Calculated properties

crystal & system & method & remark & result \\
\hline
SiHCl$_{3}$* scission to SiHCl$_{2}$* + Cl* over Ni-terminated δ-phase Ni$_{2}$Si (100) (lattice axes b < a < c) carrying 5.7 preadsorbed CO per nm² & cell cross-section 1.05 nm^2 & r²SCAN+rVV10//rev-vdW-DF2 & not checked against measurements; the layer rearranges into a higher form than its reference, and a lower one may exist; it may split as it lands & reaction energy at infinite separation of the adsorbed species -0.79 eV \\
splitting of Ir(CO)$_{3}$* into co-products Ir(CO)$_{2}$* and CO* on the (100) face of iridium & - & optB88-vdW//rev-vdW-DF2 & this method puts whole depositions too far uphill & reaction energy at infinite separation of the adsorbed species -0.30 eV \\
HCHO(ads) → CH$_{2}$(ads) + O(ads) on Al-terminated NiAl(100) & - & RPBE//rev-vdW-DF2 & not checked against measurements & reaction energy at infinite separation of the adsorbed species -1.41 eV \\
amorphous Si2N2O with 1.7 NH2, 3.4 OH and 3.4 NH per nm² & etch step (*NH)2(*O)SiF + HF(g) → (*NH)(*O)SiF2 + *NH2 (HF breaking the Si-N back bond, with a neighbouring group of the surface as the proton's relay), at a site where one Si atom starts bonded to F at 1.59, O at 1.64, N at 1.69, N at 1.71 Å, 1.18 nm² cell & HSE06-D3(BJ)//r²SCAN+rVV10 & not checked against measurements; its edge-sharing tetrahedra may be unusually reactive; one patch of a glass that a learned potential made; one site of one small amorphous model; the surface is metastable, as it has a lower form & reaction energy with the separated reactants as the zero of energy -1.14 eV \\
dissociation of adsorbed CH$_{3}$CH$_{2}$OH into adsorbed CH$_{2}$CH$_{2}$OH and H on the Ru(0001) surface precovered with 1.9 MeCp ligands per nm² & cell cross-section 1.59 nm^2 & r²SCAN+rVV10//rev-vdW-DF2 & not checked against measurements & reaction energy at infinite separation of the adsorbed species -0.20 eV \\
(110) surface of germanium with one H atop every top-layer Ge atom & etch step (*Ge)(*GeH)GeCl2 + Cl(g) → Ge-Cl-Ge, with the radical bridging the two atoms whose bond has parted (Cl• breaking the Ge-Ge chain bond; once the site has reacted with 1 HCl), 1.36 nm^2 surface supercell & rev-vdW-DF2//r²SCAN+rVV10 & not checked against measurements; other bonds change too; without the halogen atom's spin-orbit coupling & reaction energy with the separated reactants as the zero of energy -2.51 eV \\
the reaction CH3CH2I* → CH3CHI* + H* on Rh(111) precovered with 6.0 Cl per nm² & 1.01 nm² cell & r²SCAN+rVV10//rev-vdW-DF2 & not checked against measurements; the slab's lower magnetic state isn't used & reaction energy at infinite separation of the adsorbed species 0.24 eV \\
loss of one H atom from adsorbed H$_{2}$O to the Mo(110) surface, leaving OH* and H*, at a CH$_{2}$CHCHCH$_{2}$ precoverage of 1.8 per nm² & cell cross-section 1.12 nm^2 & RPBE//rev-vdW-DF2 & not checked against measurements; the layer has a lower arrangement that the search missed & reaction energy at infinite separation of the adsorbed species -1.18 eV \\
the reaction RuF4* → RuF3* + F* on Al/Ru-terminated RuAl(110) & - & RPBE//rev-vdW-DF2 & this method puts whole depositions too far uphill & reaction energy at infinite separation of the adsorbed species -0.73 eV \\
dissociation of adsorbed SiH$_{2}$F into adsorbed SiHF and H on Ni/Si-terminated NiSi(010) (b < a < c setting) & - & rev-vdW-DF2 & not checked against measurements; a bond is so stretched that an adsorbate may be little more than its pieces & reaction energy at infinite separation of the adsorbed species -0.54 eV \\
β-Si3N4(0001) with 6.0 NH2 and 6.0 NH per nm² & reaction N-H* + N-Ti(NMe2)3* → (N)2Ti(NMe2)2* + HNMe2 (later ligand exchange; following N-H* + Ti(NMe2)4 → N-Ti(NMe2)3* + HNMe2; the grafted Ti is bonded to one NH of the surface), 1.50 nm² cell & rev-vdW-DF2//r²SCAN+rVV10 & not checked against measurements & ΔE$_{rxn}$,sep at the best site found 0.46 eV \\
the reaction SiFI2* → SiFI* + I* on Si-terminated HfSi(210) (axes b < c < a) & - & RPBE//rev-vdW-DF2 & not checked against measurements & reaction energy at infinite separation of the adsorbed species -0.09 eV \\
CH$_{3}$CH$_{2}$CHC(ads) → CH$_{3}$CHCHC(ads) + H(ads) on tetragonal MoSi$_{2}$(110) (Mo/Si termination) & - & rev-vdW-DF2 & not checked against measurements & reaction energy at infinite separation of the adsorbed species 0.05 eV \\
the reaction AlH(CH3)2* → AlH(CH3)* + CH3* on Al-terminated θ-CuAl2(001) precovered with 6.8 I per nm² & 1.46 nm² cell & r²SCAN+rVV10//rev-vdW-DF2 & this method puts whole depositions too far uphill; the surface itself rearranges; an adsorbed state may be short-lived & reaction energy at infinite separation of the adsorbed species -0.16 eV \\
otherwise hydrogen-covered (0001) face of 4H-SiC with bilayer steps & reaction SiH3* + H* → SiH2* + H2(g) (elimination from an adsorbed fragment; the group's H leaves with the other site's H) at an atom of a step's edge and a top atom bonded to it (C-SiH3 and Si-H), periodic surface cell, 2.62 nm² & HSE06-D3(BJ)//r²SCAN+rVV10 & not checked against measurements & overall reaction energy, products separated 1.93 eV; ΔE$_{rxn}$ (adsorbed products, before desorption) 1.87 eV; desorption energy of the gaseous product 0.06 eV \\
the reaction CFO* → CO* + F* on Pt(111) & - & optB88-vdW//rev-vdW-DF2 & not checked against measurements & reaction energy at infinite separation of the adsorbed species -0.14 eV \\
the reaction CH3CNHCH2* → CH3CNHCH* + H* on Co/Si-terminated CoSi2(110) & - & RPBE//rev-vdW-DF2 & not checked against measurements & reaction energy at infinite separation of the adsorbed species 0.27 eV \\
H loss from cyclo[CH$_{2}$CH$_{2}$CH$_{2}$CH$_{2}$CH]* to the surface, giving cyclo[CH$_{2}$CH$_{2}$CH$_{2}$CHCH]* + H*, on Hf/N-terminated HfN(100) & - & RPBE//rev-vdW-DF2 & not checked against measurements & reaction energy at infinite separation of the adsorbed species 0.28 eV \\
otherwise hydrogen-terminated Si(110) surface & reaction GeCl3* + H* → GeCl2* + HCl(g) (elimination from an adsorbed fragment; the group's Cl leaves with the other site's H, and its Ge atom bonds to that site) at two bonded surface atoms (Ge-GeCl3 and Ge-H), slab area 1.25 nm² per cell & r²SCAN+rVV10 & not checked against measurements & energy of reaction including desorption of the gaseous product 2.06 eV; reaction energy with the products still adsorbed 1.81 eV; desorption energy of the gas-phase product 0.25 eV \\
silicon-rich a-SiN:H ([H] = 13 at.%, cell composition Si$_{52}$N$_{56}$H$_{16}$) & reaction Si-H + HBr → Si-Br + H2 of one molecule with one Si-H bond, at one 1.5 Å bond picked for a low transition state and for a low product, with the attacked Si bonded to 1 H, 2 N and 1 Si, and the leaving H to 1 Si & rev-vdW-DF2 on r²SCAN+rVV10 geometries & the same calculation in r2SCAN+rVV10 missed its lab check on reaction energies; the glass is a bond-switching model & reaction energy ΔE (from the isolated molecule and bare glass, byproduct released as gas, negative if favorable) -1.39 eV \\
α-cristobalite SiO$_{2}$(101) with a single-silanol density of 4.9 nm⁻² & reaction O-AlMe(OiPr)* + NH3 → O-AlMe(NH2)* + iPrOH (co-reactant's ligand exchange; following O-H* + AlMe2(OiPr) → O-AlMe(OiPr)* + CH4; the grafted Al is bonded to one O and one OH of the surface), slab area 1.63 nm² per cell & RPBE//r²SCAN+rVV10 & not checked against measurements & ΔE from infinitely separated reactants to infinitely separated products for the best of the sites tested 0.46 eV; energy of reaction with all products still adsorbed, relative to the isolated reactants 0.13 eV \\
α-Al$_{2}$O$_{3}$(0001) hydroxylated to 15.3 bridging OH/nm² & reaction O-H* + O-Zn(OH)* → (O)2Zn* + H2O (condensation; following O-H* + ZnMe2 → O-ZnMe* + CH4 and then O-ZnMe* + H2O → O-Zn(OH)* + CH4; the grafted Zn is bonded to one O and two OH of the surface), slab area 1.37 nm² per cell & HSE06-D3(BJ)//r²SCAN+rVV10 & not checked against measurements & energy of reaction including desorption of the gaseous product 2.29 eV; ΔE$_{rxn}$,sep at the best site found 1.01 eV; reaction energy with the products still adsorbed 1.01 eV; desorption energy of the gas-phase product 1.28 eV \\
reaction HI* → H* + I* on Al/Cu-terminated η2-CuAl(001) (axes b < c < a) & - & rev-vdW-DF2 & not checked against measurements & reaction energy at infinite separation of the adsorbed species -1.73 eV \\
otherwise clean (110)-oriented InSb surface & reaction H* + H* → H2(g) (recombinative desorption) at two top atoms that face each other across a trough (In-H and Sb-H), periodic surface cell, 1.80 nm² & ωB97M-V//r²SCAN+rVV10 & not checked against measurements & overall reaction energy, products separated -0.55 eV; ΔE$_{rxn}$ (adsorbed products, before desorption) -0.66 eV; desorption energy of the gaseous product 0.10 eV \\